Simulation summary

Formula, Space group, Case, Theory, Remark, Result
the gas-phase dissociative electron attachment e⁻ + RuF(OH) → Ru(OH) + F⁻, -, -, ωB97M-V//ωB97X-D3(BJ), not checked against measurements, thermochemical threshold energy at 0 K 1.70 eV
hexagonal GaN, -, "Ir at the Ga position (Ir_Ga), net spin 1 μB at charge +1 and 2 μB at charge 0", r2SCAN + one-dimensional multiphonon theory with HSE06 coupling, "from an extrapolated curve; other routes probably dominate; such values missed their lab check badly, and real capture can be far faster", direct multiphonon capture cross-section at 300 K (hole capture at charge 0) 3.1e-18 cm²
diamond cubic Si, "Fd-3m, #227", "defect pair of substitutional N and substitutional Sb (N_Si–Sb_Si), charge 0, C3v symmetry, local vibrational mode: the only one, 2-fold degenerate", HSE06 at r2SCAN's lattice, -, "harmonic wavenumber (64-site cell, one k-point) 701 cm-1"
gas-phase dissociation SnCl(NMe2)2⁻ → Sn(NMe2)2 + Cl⁻, -, -, ωB97M-V//ωB97X-D3(BJ), not checked against measurements, dissociation energy at 0 K 1.46 eV
α-cristobalite SiO2(101) slab with single (Q3) silanols at a coverage of 4.9 nm⁻², -, "In atom (in C2H8HfInO3; bonded to 2 C and 2 O) of the adsorbed product of the step Hf-O-H* + InMe3 → Hf-O-InMe2* + CH4 (earlier: HfCl4 binds at O-H and loses Cl as HCl, then H2O replaces the grafted group's Cl with OH, releasing HCl (three times)), coverage 0.61 per nm²", PBEsol ΔSCF on r2SCAN+rVV10 geometries, "its lab check passed, but had no case like this; its calibration, in a metal, may not carry over; the product may have lower forms", "core-level In 3d5/2 binding energy (from the vacuum level of the adsorbate-free surface, calibrated to one measured line) 450.51 eV"
InGaZnO4 in a low-density amorphous state at 4.75 g/cm³, -, "Zn atom (bonded to 3 O; 3.12 Å from the defect) at interstitial H (charge -1; as a hydroxyl; nearest metals Zn at 2.6 Å, In at 2.8 Å, In at 2.8 Å, Zn at 2.9 Å and Zn at 3.1 Å)", HSE06 on r2SCAN geometries, "such values missed their lab check; a learned potential made the glass; it may ionize in a larger cell; metals trap two of the electrons, and in HSE06 such forms are almost never as stable as charge +1", quadrupole coupling C_Q of ⁶⁷Zn 49.4 MHz
4H-SiC, P63mc, "C on Si's site, 4H polytype, charge 0, on the Si site with 4 C at 1.88 to 1.89 Å", r2SCAN, such values missed their lab check; the frozen core may make Si's shifts 10 to 20% too large, initial-state Si 2p binding-energy shift from the perfect crystal (mean over 11 atoms 3.0 Å from the defect's centre) 0.01 eV; initial-state Si 2p binding-energy shift from the perfect crystal (one atom 5.1 Å from the defect's centre) -0.06 eV
CH4* ⟶ CH3* + H* at the Si-terminated (011) facet of IrSi (lattice constants b < a < c), -, -, harmonic transition-state theory on optB88-vdW//rev-vdW-DF2, the same calculation in rev-vdW-DF2 missed its lab check on barriers, "log10 of the forward rate constant in s⁻¹ (200 °C) -1.5; log10 of the forward rate constant in s⁻¹ (300 °C) 0.5; log10 of the forward rate constant in s⁻¹ (400 °C) 2.0; log10 of the backward rate constant in s⁻¹ (300 °C, per site at unit coverages) -0.5; log10 of the reaction probability per collision from the gas (300 °C) -10.4"
alpha-Al2O3, R-3c, "Zn migration by the interstitial mechanism, path: the lowest for long-range travel, charge +2", r2SCAN, not checked against measurements, migration barrier 2.32 eV
amorphous HfO2 with 6.7×10¹⁴ OH/cm², -, "reaction O-H* + Hf(NMe2)4 → O-Hf(NMe2)3* + HNMe2 (Hf(NMe2)4 = tetrakis(dimethylamido)hafnium) at a full inhibitor layer of ethanol (bound by EtOH + OH* → C2H5O* + H2O; 5.9 per nm²), less one molecule per cell,, 1.19 nm² cell, gas at 10 Pa", transition-state theory on ωB97M-V//r2SCAN+rVV10, not checked against measurements; an unconfirmed saddle; one patch of a glass that a learned potential made; the separated products may be too high; with estimated vibrations, "log10 of the net rate per site in s⁻¹, ignoring competing reactions (150 °C) -4.5; log10 of the net rate per site in s⁻¹, ignoring competing reactions (250 °C) -4.7; log10 of the net rate per site in s⁻¹, ignoring competing reactions (350 °C) -4.8"
organosilicate glass (SiCOH) with two methyl groups to three Si (modelled as Si27C18O45H54), -, "reaction Si-O + H2O → Si-OH + H-O of one molecule with one Si-O bond, at one 1.64 Å bond picked for a low product, with the attacked Si bonded to 3 O and 1 C, and the leaving O to 2 Si at an angle of 140° to the bond", PBE0-D3(BJ) on r2SCAN+rVV10 geometries, "barely checked against measurements; the glass is a bond-switching model; probably about 0.2 eV too low, to judge by coupled cluster on molecules", transition-state energy (relative to the free gas and the empty glass) 1.38 eV; activation barrier (from the molecule's lowest state beside the bond) 1.72 eV
TiN(111)/o-Hf0.5Zr0.5O2/TiN(111) heterostructure with extra O at an areal density of 5.6 nm⁻², -, O atom (bonded to 3 Ti at 2.05 to 2.36 Å and 1 Hf at 2.08 Å; 2.1 Å from the defect's centre; 1.3 Å outside the electrode's outer plane that the polarization points towards) at interstitial H (2.5 Å into the orthorhombic Hf0.5Zr0.5O2 from the electrode's outer plane that the polarization points towards) in a stack, LAK ΔSCF on r2SCAN geometries, atoms' shifts narrowly missed their lab check; one small model of the interface; the oxide has a head-to-head domain wall; the oxide's binding energies are probably too high, "core-level O 1s binding energy (from the Fermi level, calibrated to one measured line) 531.45 eV"
free-standing GaS monolayer with Si at the Ga site, -, -, rev-vdW-DF2, "a lower bound, as the guest's own compounds aren't counted; not checked against measurements", "formation energy when neutral (Ga-rich, with Si from diamond-structure Si) 1.86 eV; formation energy when neutral (S-rich, with Si from diamond-structure Si) 0.58 eV"
two-atom system of uncharged Cd and Re in free space, -, "lowest electronic state found, positive if the Re end is positive", scalar-relativistic r2SCAN, -, dipole moment (0.4 Å apart) -0.44 D; dipole moment (0.45 Å apart) 1.96 D; dipole moment (0.5 Å apart) 2.19 D; dipole moment (0.6 Å apart) 0.48 D; dipole moment (0.7 Å apart) 1.42 D; dipole moment (0.8 Å apart) 0.77 D
gaseous Cr(OH), -, name: hydroxochromium, binary-encounter-Bethe (BEB) theory on Hartree-Fock orbitals with an ωB97M-V threshold, not checked against measurements; Hartree-Fock's electronic state may differ from DFT's, peak total electron-impact ionization cross section 5.60 Å²; electron energy at the peak of the ionization cross section 80 eV
"hydroxylated anatase TiO2(001), with 4.7 terminal OH per nm²", -, "reaction (O)2TiCl2* + H2O → (O)2TiCl(OH)* + HCl (co-reactant's ligand exchange; following O-H* + TiCl4 → O-TiCl3* + HCl and then O-H* + O-TiCl3* → (O)2TiCl2* + HCl; the grafted Ti is bonded to two O of the surface), 1.28 nm² cell", transition-state theory on HSE06-D3(BJ)//r2SCAN+rVV10, r2SCAN+rVV10 missed its lab check on barriers; the products lie above the transition state, "log10 of the rate constant of crossing the barrier in s⁻¹ (from the adsorbed state, 300 °C) 8.1; log10 of the rate constant of crossing the barrier in s⁻¹ (from the adsorbed state, 400 °C) 8.8"